First-principles data

PBEsol predicts that a N dopant on a C site in Zr₂InC MAX phase (1 out of 8) has a substitutional energy of -2.07 eV.